- NbIr3Al2 (P4/mmm): r2SCAN average net Bader charge per Nb atom 1.31 e, average net Bader charge per Ir atom -1.96 e, average net Bader charge per Al atom 2.28 e
- tetragonal CuBe₂GaSe₄ (I-42m, tetragonal): r2SCAN average net Bader charge per Cu atom 0.39 e, average net Bader charge per Be atom 1.63 e, average net Bader charge per Ga atom 1.09 e, average net Bader charge per Se atom -1.19 e